Calculated properties

C2H6Cl5SeTa (space group Cmc21), +1.12% shear strain between [001] and [100] | rVV10 (remark: doubtful: the cell may not be fully relaxed) | orientationally averaged effective hole mass (harmonic average): 3.519 m0 | strain energy per atom: 0.003 meV per atom | shear stress σ<sub>s</sub>: 0.037 GPa
C<sub>2</sub>H<sub>9</sub>N<sub>4</sub>O<sub>4</sub>As (space group Cc), at 0.5 GPa | rVV10 | mean atomic volume: 9.0 Å^3/atom
C<sub>16</sub>H<sub>12</sub>Se<sub>2</sub> (space group P2<sub>1</sub>) | rVV10 | ΔH<sub>f</sub>: -0.04 eV per atom
KNaSr2Cl6 (space group R3) | DFT-PBEsol | mean atomic volume: 30.5 Å^3/atom
PbBaTeO<sub>6</sub> (space group P312) | DFT (LDA) (remark: doubtful) | orientationally averaged effective hole mass (harmonic average): 5.053 m0
ZnAg<sub>2</sub>Hf<sub>2</sub>F<sub>14</sub> (space group C2/m), at 5 GPa | DFT-PBEsol | conduction-band effective mass: 1.50 m0
Au<sub>5</sub>Ru (space group C2/m) | DFT-r2SCAN | mean atomic volume: 16.9 Å^3/atom
Nb<sub>5</sub>C<sub>4</sub>N (space group R-3m), at 2.5 GPa | DFT-HSE06 | electronic DOS in a window of about ±0.2 eV centered on the Fermi energy: 0.349 states/eV per atom
Ba2AlBiO6 (space group Fm-3m) | DFT-PBEsol | Voigt–Reuss–Hill shear modulus: 91.47 GPa | aggregate Young's modulus Y (VRH): 225.2 GPa | single-crystal elastic constant C11: 237.9 GPa | single-crystal elastic constant C12: 90.41 GPa | single-crystal elastic constant C44: 105.6 GPa | Poisson's ratio (Voigt–Reuss–Hill average): 0.231
NiPd<sub>2</sub>HfGe<sub>2</sub> (space group P-4m2) | SCAN | electronic DOS in a window of about ±0.2 eV centered on the Fermi energy: 0.648 states/eV per atom
CaEuFe4Si4 (space group Cmmm) | DFT-HSE06 | computed band-gap energy: 0.00 eV
Al<sub>2</sub>Ga<sub>5</sub>N<sub>7</sub> (space group Imm2), Imm2 order with 29% unlike pairs | DFT-PBEsol | conduction-band effective mass: 0.20 m0